DFT results

GaInCoO<sub>4</sub> [Imma, No. 74] by r2SCAN+U → highest phonon frequency ω<sub>max</sub> 687 1/cm, first moment of the normalized phonon density of states 345 1/cm, Debye characteristic temperature from the first moment of the phonon spectrum 662 K, width of the largest phonon bandgap 17 1/cm, zero-point energy 64.2 meV per atom, specific isochoric heat capacity c<sub>v</sub> at T = 298 K 0.442 J g⁻¹ K⁻¹
V<sub>2</sub>ScO<sub>6</sub> [Cm, No. 8] by r2SCAN+U → highest phonon frequency ω<sub>max</sub> 952 1/cm, highest LO phonon frequency at Γ 949 1/cm, first moment of the normalized phonon density of states 395 1/cm, Debye characteristic temperature from the first moment of the phonon spectrum 758 K, width of the largest phonon bandgap 47 1/cm, zero-point energy 73.5 meV per atom
Lu<sub>6</sub>Ge<sub>4</sub>O<sub>17</sub> [P2/c, No. 13] by DFT-r2SCAN → highest phonon frequency ω<sub>max</sub> 893 1/cm, highest LO phonon frequency at Γ 893 1/cm, first moment of the normalized phonon density of states 364 1/cm, Debye characteristic temperature from the first moment of the phonon spectrum 698 K, width of the largest phonon bandgap 95 1/cm, zero-point energy 67.7 meV per atom
GaCdPS [R3m, No. 160] by DFT-r2SCAN → highest phonon frequency ω<sub>max</sub> 371 1/cm, highest LO phonon frequency at Γ 371 1/cm, first moment of the normalized phonon density of states 210 1/cm, Debye characteristic temperature from the first moment of the phonon spectrum 403 K, width of the largest phonon bandgap 20 1/cm, zero-point energy 39.1 meV per atom